Simulation summary

AlBeF5 (space group Pnma) | hybrid DFT (HSE06) | calculated Eg (direct): 10.70 eV
BaAgTeF (space group R-3m) | r²SCAN+rVV10 | calculated Eg (direct): 1.50 eV
In3Tl2KTe2Se4 (space group I4/mcm) | hybrid DFT (HSE06) | calculated Eg (direct): 1.68 eV | calculated energy gap including spin-orbit interaction: 1.40 eV
Sc2MgO4 (space group Fd-3m) | DFT (r2SCAN) | calculated Eg (direct): 4.46 eV
MnGa2AlO6 (space group P-1) | hybrid DFT (HSE06) | calculated Eg (direct): 3.31 eV | crystal density: 5.08 g cm⁻³ | formation energy ΔEcp relative to the most competing phases: 15 meV/atom
calcium hexaboride (space group Pm-3m) | hybrid DFT (HSE06) | calculated Eg (direct): 0.33 eV; vs measured: band gap = 1.0 eV (at X point, approximate, ARPES)
dicalcium ferrite (space group Ima2) | hybrid DFT (HSE06) | calculated Eg (direct): 3.32 eV
Li2CaGeO4 (space group I-42m) | hybrid DFT (HSE06) | calculated Eg (direct): 6.22 eV